Calculated properties

tetragonal Li2EuHfF8 (I-4) / harmonic phonons (r2SCAN, with PBEsol+U's Born charges) / mean force constant of Li by r2SCAN: 65 N/m / root-mean-square displacement of Li along one axis at 298 K by r2SCAN: 0.119 Å